{"formula": "dicobalt hexacarbonyl tert-butylacetylene adsorbed on bare β-Si3N4(0001)", "case": "coverage 0.67 per nm², intact", "xc": "r2SCAN+rVV10", "remark": "partly dissociated, with a bond stretched by over 18%; the surface is metastable, as it has a lower form; at best metastable, as a reacted form is lower in r2SCAN+rVV10; a bond of the surface opens", "largest change in d(C–O) from the free to the adsorbed molecule [Å]": 0.193, "maximum change in Co–Co bond length upon adsorption [Å]": 0.156}